First-principles data

Task: estimate the r2SCAN meta-GGA result for Ti2Co5NiAl4 (I4/mmm) (+0.5% uniaxial strain along [001]).
Answer: cell volume per atom 12 Å^3/atom

Task: estimate the DFT-LDA result for C₂Br₃N (P2₁/c) (at 1.5 GPa) (remark: doubtful).
Answer: reciprocal of the direction-averaged inverse hole effective mass 3.138 m₀